formula  case  functional  remark  result
interstitial O at the coincidence interface of Al3Sc(111) with N-terminated WC-type TaN(0001)  one solute atom per 0.87 nm², matched at 1:4 surface cells, rotated by 0°, TaN strained by -1.6% and -1.6%  DFT-r2SCAN  not checked against measurements; an idealized interface, with no sites tried inside the TaN; the fracture surfaces are metastable; the conductor would break within itself first  surface segregation energy of an interstitial solute from bulk Al3Sc onto the TaN fracture surface (< 0 when bound) -0.10 eV
interstitial N at the coincidence interface of Al3Sc(111) with N-terminated TiN(111)  one solute atom per 0.87 nm², matched at 1:4 surface cells, rotated by 0°, TiN strained by -3.4% and -3.4%  DFT-r2SCAN  not checked against measurements; an idealized interface, with no sites tried inside the TiN; the conductor would break within itself first  surface segregation energy of an interstitial solute from bulk Al3Sc onto the TiN fracture surface (< 0 when bound) 0.89 eV
interstitial F at the coincidence interface of Al3Sc(111) with O-terminated α-quartz SiO2(0001)  one solute atom per 0.87 nm², matched at 3:4 surface cells, rotated by 30°, SiO2 strained by 1.7% and 1.7%  DFT-r2SCAN  not checked against measurements; an idealized interface, with no sites tried inside the SiO2; the partner has distorted; a lower structure may exist; the conductor would break within itself first; the fracture surfaces are metastable; the bare oxygen-rich face may have a lower form  E_seg^FS, interstitial solute from bulk Al3Sc to the Al3Sc fracture surface (negative = bound) -3.26 eV